Within DFT-HSE06, the (10-10) surface plane of trigonal CaMg5As4 (space group P-3m1) (terminated by half a plane of CaMg, with Mg2As2 beneath, from the bulk band edges) is found to have an electron affinity (EA) of 1.91 eV.
Within DFT-HSE06, the (101) surface of Zr2Pd2GaBi (space group I-42d) (ending in ZrBi over Pd and ZrGa, from the bulk band edges) is found to have an electron affinity (EA) of 3.58 eV.
Within DFT-r2SCAN, the (111) surface of Y2(CO3)3 (space group I213) (ending in 3 O over 3 O, 3 O and 3 C, from the bulk band edges) is found to have an electron affinity (EA) of 1.67 eV.
Within DFT-HSE06, the (100) surface plane of ε-bismuth sesquioxide (Bi-terminated, with O beneath, from the bulk band edges) is found to have an electron affinity (EA) of 2.23 eV.